Calculated properties

- ScInAl2N4 (space group P3m1), (11-20) surface, slab thickness = 6.6 Å: DFT-PBEsol ionization energy 4.89 eV
- Ge2SiC (space group P-4m2), neutral antisite Si on the C sublattice, 32-atom simulation cell: DFT-r2SCAN density of states within about 0.4 eV of the Fermi level 0.046 states/eV per atom